Computed values

Within DFT-r2SCAN, Ca₅Al₂ intermetallic in Ibam is found to have an elastic tensor component C11 of 50.0 GPa, an elastic tensor component C12 of 18.4 GPa, an elastic tensor component C13 of 20.1 GPa, an elastic tensor component C22 of 49.6 GPa, an elastic tensor component C23 of 15.6 GPa and an elastic tensor component C33 of 51.0 GPa. Within r2SCAN+rVV10, C₁₀H₁₄ClMnN₅O₅ in P1̄ is found to have a mean Mn spin magnetic moment including the spin polarization it induces of 5 μB. the zinc platinum oxide ZnPtO₃ in R3̄ was studied in DFT-r2SCAN, where its energy spacing of the two uppermost valence bands equals 0.13 eV. Within r2SCAN+rVV10, Rb2CaYbSb2 in P-4m2 is found to have a me* in the ab plane of 0.96 m_e and an electron effective mass along c of 0.43 m_e. Within DFT-r2SCAN, the lithium strontium iridium fluoride LiSrIrF₆ in P312 is found to have a calculated band-gap energy of 3.11 eV. MgHgSi2As4 in I-4 was studied in DFT-HSE06, where its calculated minimum direct energy gap equals 1.49 eV, its calculated electronic band gap Eg with SOC included equals 1.42 eV and its calculated direct band gap with SOC equals 1.42 eV. Ag₄GaAl₇ intermetallic in P3̄m1 was studied in DFT-r2SCAN, where its ρλ along the worst axis equals 18.8 ×10⁻¹⁶ Ω m². the bismuth gallium telluride BiGaTe in Cm was studied in r2SCAN+rVV10, where its me* (10° from [101]) equals 0.23 m_e, its effective electron mass in the b direction equals 0.42 m_e and its effective electron mass at 21° to the c direction equals 0.49 m_e. Within DFT-r2SCAN, Fe₃Ir intermetallic in Pmmn is found to have a V/N of 12.5 Å3/atom. ZrPdZn₂ intermetallic in F4̄3m was studied in DFT-r2SCAN, where its optical reflectivity R at 450 nm equals 45 %, its optical reflectivity R at 550 nm equals 43 %, its optical reflectivity R at 633 nm equals 52 % and its optical reflectivity R at 650 nm equals 54 %. Ba₃Mg₂Au₄Ga₂ intermetallic in P3̄m1 was studied in DFT-r2SCAN, where its V/N equals 28.2 Å3/atom. Within r2SCAN+rVV10, the lanthanum indium antimonide La₃InSb in Fmmm is found to have a calculated band-gap energy of 0.00 eV. Within DFT-r2SCAN, the copper gold germanide Cu₃Au₂Ge in Cmmm is found to have a 400–700 nm absorption cross section per volume of a sphere in water in the small-particle limit of 19 μm²/μm³ and a 700–1350 nm absorption cross section per volume of a sphere in water in the small-particle limit of 2.7 μm²/μm³. Within DFT-r2SCAN, Ba₃GaAlSn₂ intermetallic in Imm2 is found to have a minimum Ga–Al interatomic distance of 2.48 angstrom, a minimum Al–Sn interatomic distance of 2.76 angstrom, a minimum Ga–Sn interatomic distance of 2.77 angstrom, a minimum Ba–Ga interatomic distance of 3.60 angstrom and a minimum Ba–Sn interatomic distance of 3.61 angstrom. Within r2SCAN shifted to the HSE06 gap, In₂MgGeO₆ in R3 is found to have a n⊥c (λ = 589 nm) of 1.98 and a refractive index at 589 nm for light polarized along c of 1.92. Within r2SCAN shifted to the HSE06 gap, the cesium lithium aluminum oxide Cs₂Li₃AlO₄ in Ibam is found to have a refractive index along the a axis at 589 nm of 1.74, a refractive index nb at 589 nm of 1.74 and a refractive index at 589 nm for light polarized along c of 1.78.